Calculated properties

Crystal, Symmetry, Method, Remark, Formation energy per atom [eV/atom]
cubic RbYbBr3, "Pm-3m, cubic", PBEsol, -, -2.12
PtSSe, P63mc, rev-vdW-DF2, -, -0.41
ScTiHfN, P-3m1, PBEsol, -, -0.99
Ba3N, Cmme, r2SCAN, -, -0.31
monoclinic TiTaAl6, "C2/m, monoclinic", PBEsol, -, -0.37
CaCuZnGe2, I-4m2, BEEF-vdW, -, -0.34
cubic Rb2RuI6, "Fm-3m, cubic", LDA, doubtful: it includes the strain energy of another functional's geometry, -0.99
orthorhombic Yb3Ag2HgGe3, "Imm2, orthorhombic", SevenNet-l3i5 (machine-learned potential), -, -0.51
rhombohedral Mg2LuTaO6, "R3, rhombohedral", LDA, doubtful: it includes the strain energy of another functional's geometry, -3.33
hexagonal HfTiAsP, "P6_3mc, hexagonal", revTPSS, -, -1.23
monoclinic MgZn3W4S16, "C2, monoclinic", PBEsol, -, -0.46
rhombohedral Ca2MnBr6, "R-3, rhombohedral", LDA, -, -1.84